formula, symmetry, theory, bulk modulus [GPa]
GaGeSbO6, "P42nm, no. 102", r2SCAN+U, 228
Ge3Te4, "P1, no. 1", r2SCAN, 25
Li11ZrSb5, "Cm, no. 8", r2SCAN, 31
MgV2O5, "Cmcm, no. 63", r2SCAN+rVV10, 114
ordered ZnTe0.25Se0.75, "P-43m, no. 215", r2SCAN+rVV10, 63
V3CP, "Cmcm, no. 63", PBEsol, 245
AgCd2AlTe4, I-42m, r2SCAN+rVV10, 46
Y6CN2, "C2/m, no. 12", r2SCAN, 76